Q: What does rev-vdW-DF2//r2SCAN+rVV10 give for the reaction EtOH → C2H5O* + H* (by C-H scission, with further changes of bonds; EtOH = ethanol) on bare C54 TiSi2(001) surface (supercell area of 1.57 nm²) (remark: not checked against measurements; other bonds change too; the slab has a lower form)?
A: The adsorbed-product state energy with respect to the isolated reactants is -0.10 eV.

Q: What does optB88-vdW//rev-vdW-DF2 give for the reaction TiBr2* + H* → TiBr* + HBr* on Si-terminated TiSi(210) (axes b < c < a) (remark: this method puts whole depositions too far uphill)?
A: The reaction energy at infinite separation of the adsorbed species is 2.33 eV.

Q: What does optB88-vdW//rev-vdW-DF2 give for the decomposition of surface-bound CCCHO to surface-bound CHCC and oxygen adatom on Mo(111) (remark: not checked against measurements)?
A: The reaction energy at infinite separation of the adsorbed species is -0.91 eV.

Task: estimate the r2SCAN+rVV10 result for the reaction BCl3 → BCl2* + Cl* (dissociative adsorption) on (0001)-oriented SiO2 in the α-quartz phase with an uncovered, siloxane-bridged surface (simulation cell of area 1.44 nm²) (remark: not checked against measurements; may be largely strain).
Answer: product energy relative to the isolated reactants 2.71 eV

Task: estimate the optB88-vdW//r2SCAN+rVV10 result for the reaction O-H* + Hf(NMe2)4 → O-Hf(NMe2)3* + HNMe2 (Hf(NMe2)4 = tetrakis(dimethylamido)hafnium) at a full inhibitor layer of acetic acid (bound by AcOH + OH* → C2H3O2* + H2O; 3.4 per nm²), less one molecule per cell, on amorphous WO3, OH coverage 4.1 nm⁻² (native WOx model) (supercell area of 1.46 nm²) (remark: not checked against measurements; may be too low, as electrons probably enter the slab's coarsely sampled conduction band; one patch of a glass that a learned potential made).
Answer: adsorbed-product state energy with respect to the isolated reactants -2.00 eV

Q: What does RPBE//rev-vdW-DF2 give for the reaction TaH(Cp)* → TaH* + (Cp)* on Si-terminated TaSi2(10-12) (remark: this method puts whole depositions too far uphill; the surface itself rearranges)?
A: The reaction energy at infinite separation of the adsorbed species is 2.60 eV.

Q: What does HSE06-D3(BJ)//r2SCAN+rVV10 give for the etch step (*Ge)SiCl3 + *Ge-Cl → *Ge-*Ge + SiCl4(g) (SiCl4 leaving, with a neighbour's Cl; once the site has reacted with 2 Cl2; Ge in place of three of the site's Si neighbours) on mono-Cl-terminated Si(100)-(2×1) (one Cl bonded to each dimer atom) (cell area 1.18 nm²) (remark: not checked against measurements; includes the strain of a crowded layer)?
A: The reaction energy (to separated products), optimal site found is -1.16 eV.

Q: What does RPBE//rev-vdW-DF2 give for the reaction Me-amd* + HI* → HMe-amd* + I* on Ir(111) (HMe-amd: N,N'-dimethylacetamidine, Me-amd: N,N'-dimethylacetamidinate) (remark: not checked against measurements)?
A: The reaction energy at infinite separation of the adsorbed species is -1.18 eV.

Q: What does HSE06-D3(BJ)//r2SCAN+rVV10 give for the reaction Hacac → acac* + H* (by O-H scission, opening one of the surface's Si-N bonds; Hacac = acetylacetone (enol)) on OH- and NH-terminated β-Si3N4(0001) (6.0 OH/nm², 6.0 NH/nm²) (supercell area of 1.50 nm²) (remark: not checked against measurements; the slab has a lower form)?
A: The adsorbed-product state energy with respect to the isolated reactants is 0.82 eV.

Q: What does optB88-vdW//rev-vdW-DF2 give for the reaction AlH3* + CuI* → AlH3I* + Cu* on Cu(111) (remark: this method puts whole depositions too far uphill; a bond is so stretched that an adsorbate may be little more than its pieces)?
A: The reaction energy at infinite separation of the adsorbed species is 0.21 eV.

Task: estimate the rev-vdW-DF2 on r2SCAN+rVV10 geometries result for the reaction Si-N + HBr → Si-Br + H-N of one molecule with one Si-N bond in amorphous phase of Si2N2O (for one 1.72 Å bond between the attacked Si (bound to 1 O, 3 N) and the leaving N (bound to 3 Si, at 87° and 122° to the bond), selected for a low-energy transition state) (remark: the same calculation in r2SCAN+rVV10 missed its lab check on reaction energies; a learned potential made the glass; the attacked bond doesn't fully break).
Answer: reaction energy relative to the gas-phase molecule and the pristine glass (negative = exothermic) 0.38 eV

Task: estimate the r2SCAN+rVV10//rev-vdW-DF2 result for the surface reaction Sc(cyclo[CCHCHCHCH])(ads) → Sc(ads) + cyclo[CCHCHCHCH](ads) on Al3Sc(111) (Al/Sc termination) (remark: this method puts whole depositions too far uphill).
Answer: reaction energy at infinite separation of the adsorbed species 1.34 eV

Q: What does r2SCAN+rVV10//rev-vdW-DF2 give for the reaction CHNH* → CH* + NH* on Si-terminated PtSi(011) (axes b < a < c) (remark: not checked against measurements; the surface itself rearranges)?
A: The reaction energy at infinite separation of the adsorbed species is 0.77 eV.

Task: estimate the rev-vdW-DF2 result for the decomposition of surface-bound CH3CHCHC to surface-bound CH3CCHC and hydrogen adatom on Ru(10-15) (remark: not checked against measurements).
Answer: reaction energy at infinite separation of the adsorbed species -0.39 eV

Q: What does optB88-vdW//rev-vdW-DF2 give for the elementary step NHNH* → 2NH* on the W(110) surface (remark: not checked against measurements)?
A: The reaction energy at infinite separation of the adsorbed species is -2.58 eV.

Task: estimate the r2SCAN+rVV10//rev-vdW-DF2 result for the reaction SiN(C(CH3)(NCH3))(CH3)* → Me-amd* + Si* on Ru/Si-terminated CsCl-type RuSi(110) (Me-amd: N,N'-dimethylacetamidinate) (remark: not checked against measurements).
Answer: reaction energy at infinite separation of the adsorbed species 0.13 eV

Q: What does RPBE//rev-vdW-DF2 give for MoF4* → MoF3* + F* on the Mo/N-terminated β-Mo2N(001) surface (remark: this method puts whole depositions too far uphill)?
A: The reaction energy at infinite separation of the adsorbed species is 0.11 eV.

Task: estimate the optB88-vdW//rev-vdW-DF2 result for the reaction AlH(Me-amd)* → Al(Me-amd)* + H* on Al/Co-terminated CoAl(110) (Me-amd: N,N'-dimethylacetamidinate) (remark: this method puts whole depositions too far uphill).
Answer: reaction energy at infinite separation of the adsorbed species -0.05 eV

Task: estimate the r2SCAN+rVV10//rev-vdW-DF2 result for the reaction RhO(Cp)* → RhO* + (Cp)* on Rh(211) (remark: this method puts whole depositions too far uphill; a bond is so stretched that an adsorbate may be little more than its pieces; the slab's lower magnetic state isn't used).
Answer: reaction energy at infinite separation of the adsorbed species -0.03 eV

Task: estimate the r2SCAN+rVV10//rev-vdW-DF2 result for the reaction Ti(N(CH3)2)2(NH2)Cl2* → Ti(N(CH3)2)2Cl2* + NH2* on N/Ti-terminated TiN(100) (remark: this method puts whole depositions too far uphill).
Answer: reaction energy at infinite separation of the adsorbed species 0.39 eV

Q: What does rev-vdW-DF2 give for the reaction CH3O* → HCHO* + H* on Si-terminated MnP-type RhSi(011) (axes b < a < c) (remark: not checked against measurements)?
A: The reaction energy at infinite separation of the adsorbed species is 0.60 eV.

Task: estimate the r2SCAN+rVV10//rev-vdW-DF2 result for Ta(NH)Br2(ads) → TaNBr2(ads) + H(ads) on ε-TaN(10-11) (N termination) (remark: this method puts whole depositions too far uphill).
Answer: reaction energy at infinite separation of the adsorbed species -0.74 eV

Task: estimate the r2SCAN+rVV10//rev-vdW-DF2 result for CH3CH(O)CH2NCH2_ad → CH3CH(O)CH2NCH_ad + H_ad on δ-Ni2Si (100) (Ni-terminated, axes b < a < c) (remark: not checked against measurements).
Answer: reaction energy at infinite separation of the adsorbed species -0.01 eV

Q: What does r2SCAN+rVV10//rev-vdW-DF2 give for the step with initial state cyclo[CH(O)CHCHCHCH]* and final state CHCHCHCHCHO* on Ni (111) (remark: not checked against measurements)?
A: The reaction energy at infinite separation of the adsorbed species is -0.34 eV.

Task: estimate the rev-vdW-DF2//r2SCAN+rVV10 result for the reaction O-H* + MoOCl4 → O-MoOCl3* + HCl on amorphous Al2O3 with 7.2 OH per 100 Å² of surface (supercell area of 1.11 nm²) (remark: not checked against measurements; one patch of a glass that a learned potential made; the slab has a lower form).
Answer: reaction energy from the separated reactants to the separated products, with the surface annealed -1.10 eV

Q: What does r2SCAN+rVV10 give for the reaction Mo(MeCp)(CO)2(NO) → O* + C8H7MoNO2* (Mo(MeCp)(CO)2(NO) = dicarbonyl(methylcyclopentadienyl)(nitrosyl)molybdenum) on bare Co(0001) (0.84 nm² cell) (remark: not checked against measurements; other bonds change too)?
A: The reaction energy with the products still adsorbed and the surface annealed, referenced to the separated reactants is -5.43 eV.

Q: What does r2SCAN on r2SCAN+rVV10 geometries give for the reaction Si-CH3 + H2 → Si-H + CH4 of one molecule with one Si-CH3 bond in porous organosilicate glass (SiCOH) with two methyl groups to three Si (modelled as Si27C18O45H54) (at one 1.84 Å bond picked as typical, with the attacked Si bonded to 3 O and 1 C, and the leaving C to 3 H and 1 Si at angles of 111°, 111° and 111° to the bond) (remark: the same calculation in r2SCAN+rVV10 missed its lab check on reaction energies; the glass is a bond-switching model)?
A: The E_products − E_reactants (free molecule and empty glass as reactants, byproduct removed to the gas phase) is -0.10 eV.

Task: estimate the r2SCAN+rVV10 result for the reaction B-O + HCl → B-Cl + H-O of one molecule with one B-O bond in BPSG (Si28B6P4O75 model, Si:B:P = 14:3:2) (attack on B in one BO3 unit, breaking a representative 1.38 Å bond to the O that bridges 1 B and 1 P at 142°) (remark: this method missed its lab check on reaction energies; the glass is a bond-switching model).
Answer: reaction energy relative to the gas-phase molecule and the pristine glass (negative = exothermic) 0.51 eV

Task: estimate the rev-vdW-DF2 result for H elimination from cyclo[CH2CH2CH2CHCH]* to give cyclo[CH2CH2CHCHCH]* + H* on the Si-terminated (011) face of IrSi (b < a < c) (remark: not checked against measurements).
Answer: reaction energy at infinite separation of the adsorbed species -0.26 eV